Simulation summary

1. ScAlN2 in P3m1, Ge substituting for N (next to 3 Al and 1 Sc), 1 in 18: r2SCANh (remark: doubtful) calculated largest eigenvalue gap in the neighborhood of the Fermi level 1.327 eV
2. BaF$_6$Sn(11$\bar{2}$0) surface in #148, 3.8 Å thin film: PET-OMat-S (machine-learned potential) specific surface energy 0.21 J/m²
3. CaMg$_2$(10$\bar{1}$0) surface in #194, 10.8 Å thin film: DFT (PBEsol) workfunction 3.15 eV
4. D022 NbNi$_3$(100) surface, 7.3 Å thin film: DFT (PBEsol) calculated energy band gap 0.00 eV
5. Sn4As3P in Pm-3m: DFT-LDA D(E) averaged from about 0.4 eV below to about 0.4 eV above E$_F$ 0.341 states/eV per atom
6. PdPtTe$_4$ in #164, substitutional selenium on the tellurium site (Se$_{Te}$) (next to 3 Pt), 1 of 16 replaced: DFT (PBE) D(E) averaged from about 0.4 eV below to about 0.4 eV above E$_F$ 0.424 states/eV per atom
7. Cr3NiSb4 in P-3m1, (10-10) surface, 6.8 Å film: DFT (PBEsol) workfunction 4.72 eV
8. GaIn$_2$P$_3$(100) surface in #44, 8.1 Å thin film: DFT (PBE) ionization potential (IP) 5.33 eV
9. matlockite-type BrFPb: WC calculated largest eigenvalue gap in the neighborhood of the Fermi level 2.452 eV, calculated ε(lowest unoccupied) − ε(highest occupied) 2.452 eV
10. CdI2-type Br$_2$Mg, two-dimensional (2D) nanosheet, 2 monolayers: PBEsol+D3(BJ) cleavage energy E$_{cl}$ 0.40 J/m²
11. GeO$_4$Sn(001) surface in #14, 9.8 Å thin film: PBE+D3(BJ) calculated minimum vertical band gap 0.923 eV
12. Mo$_3$NaSe$_3$ in #176, substitutional lithium on the sodium site (Li$_{Na}$), 1 of 4 replaced: DFT (PBEsol) calculated ε(lowest unoccupied) − ε(highest occupied) 0.000 eV
13. beta-AlLi$_5$O$_4$(010) surface, 9.6 Å thin film: DFT (r2SCAN) calculated minimum vertical band gap 3.693 eV
14. Ta3V3B4 in P2/m: DFT (r2SCAN) D(E) averaged from about 0.4 eV below to about 0.4 eV above E$_F$ 0.338 states/eV per atom
15. Al$_2$CoRh in #123: DFT (PBE) D(E) averaged from about 0.4 eV below to about 0.4 eV above E$_F$ 0.354 states/eV per atom, spin polarization P close to the Fermi level 18.81 %, maximum local spin moment 0.330 μ_B
16. tetragonal C$_2$Sr, substitutional yttrium on the strontium site (Y$_{Sr}$), 1 of 8 replaced: rVV10 (remark: doubtful: the moment doesn't fit the electron count, so bands are partly filled on this k-mesh) total magnetization of the cell 0.552 μ_B, maximum local spin moment 0.039 μ_B